Compound  Space group  Functional  Lowest zone-centre optic mode frequency (negative when imaginary) [1/cm]  Basal-plane resistivity due to electron-phonon scattering at 300 K [μΩ-cm]  Phonon resistivity ρ_ph parallel to c at T = 300 K [μΩ-cm]  λ_ep  Average distance an electron travels between collisions at 300 K [nm]
ZnRuY2  P4/mmm  GGA-PBEsol  97.63  18.86  18.19  0.440  6.351